{"formula": "LiMo4O8", "sg": "P2", "xc": "r2SCAN+U", "theoretical electronic band gap [eV]": 0.2}